Calculated properties

compound, case, method, remark, "adsorption energy, with more negative values meaning stronger binding [eV]", shift in adsorption energy vs. the clean surface (positive if weaker) [eV]
BH₃(ads) on F-precovered Mo(321) with an F areal density of 10.8 × 10^14 cm⁻², 1.11 nm² cell, r²SCAN+rVV10//rev-vdW-DF2, "the same calculation in rev-vdW-DF2 missed its lab check on clean surfaces; the layer rearranges into a higher form than its reference, and a lower one may exist", -1.75, 1.37